compound & theory & log₁₀(n/cm⁻³) & supersaturation μ − μ_sat of the donor species [eV] \\
\hline
30%-Al AlGaN with Si doping of 10^19.5/cm³ at a growth temperature of 900 °C and a relative chemical potential Δμ(N) of −1 eV & r²SCAN (Freysoldt) & 19.43 & 0.517 \\